Computed values

Compound	Symmetry	System	Theory	Remark	Result
diamond cubic Si	Fd-3m	Sb migration by the vacancy mechanism, path: the lowest for long-range travel, on Si's site, paired with a vacancy of Si, charge -1	HSE06	a rival form or path lies close; the same calculation in r2SCAN missed its lab check	lowest eigenvalue of the saddle-point elastic dipole tensor relative to the orientation-averaged ground state (positive for lattice expansion) -10.5 eV; intermediate principal component of the activation elastic dipole, saddle point minus orientation-averaged ground state (positive if it expands the crystal) 2.6 eV; highest principal value of the activation elastic dipole tensor (saddle point minus orientation-averaged ground state, positive for expansion) 2.6 eV
Bi grain boundary diffusion along the Σ9 (221)[1-10] symmetric tilt boundary in fcc Cu	-	-	RPBE	the same calculation in r2SCAN missed its lab check	activation energy Q for diffusion parallel to [1-10], incl. any defect formation 0.95 eV
quartz (silica)	P3_221, trigonal	point defect Na_i, spin-1/2 center with charge 0 and roughly C1 symmetry	HSE06	this charge is never the stable one	summed spin population Σρ(Na) 0.00 electrons; summed spin population Σρ(O) 0.41 electrons; summed spin population Σρ(Si) 0.59 electrons
an extra Mn atom in amorphous SiO2	-	charge +1, mean over cells	PBEsol on r²SCAN geometries	the same calculation in r2SCAN missed its lab check; a learned potential made the glass; an electronic state is unsure	migration barrier over 10 Å from the lowest-energy site 0.52 eV
beta-silicon nitride	-	point defect As_N, N site with Si coordination number 3 and average bond distance 1.73 Å, supercell moment 0 μB for charge +2, 1 μB for charge +1	HSE06	one charge is never the lowest (negative U); such values missed their lab check	Franck–Condon shift dFC in charge state +2, from the geometry of charge state +1 1.26 eV; HR factor, q = +2, starting at the q = +1 geometry 29; effective phonon energy at charge +2, +2/+1 configuration coordinate 39 meV; Franck–Condon shift dFC in charge state +1, from the geometry of charge state +2 1.83 eV; HR factor, q = +1, starting at the q = +2 geometry 71; effective phonon energy at charge +1, +2/+1 configuration coordinate 23 meV
Pd3Si	Pnma	r2SCAN structure, axes c < a < b	r2SCAN	-	ρ₀λ product along a (constant mean free path approximation) 31.6 ×10⁻¹⁶ Ω m²; (ρ₀λ)_b, constant mean free path 27.1 ×10⁻¹⁶ Ω m²; resistivity–mean free path product for transport along c, constant-λ approximation 34.3 ×10⁻¹⁶ Ω m²; resistivity-mean free path product ρλ in the constant-λ approximation (from the orientationally averaged conductivity) 30.7 ×10⁻¹⁶ Ω m²
perovskite SrTiO3	-	(110) film at +3% biaxial strain, space group Cc, pseudocubic axes a ≤ b	LDA	the same calculation in PBEsol on the r2SCAN+rVV10 structure missed its lab check	optical dielectric constant along the a axis 6.06; high-frequency dielectric constant along b 6.06; clamped-ion dielectric constant in the c direction 5.73
InAl7N8	Cm	interstitial Li, an ordered alloy	r2SCAN	-	Bader charge of the Li atom in charge state +1 0.84 e